Formula; Case; Functional; Spin population summed over all C atoms [electrons]; Spin population summed over all F atoms [electrons]; Spin population summed over all Ge atoms [electrons]; Spin population summed over all Si atoms [electrons]
4H-SiC; Ge-F pair (Ge_Si–F_C), polytype: 4H, defect charge: 0, total spin: 1/2, Si site: hexagonal, C site: quasi-cubic, approx. defect point group: C1; r2SCAN on HSE06 geometries; 0.27; 0.02; 0.01; 0.71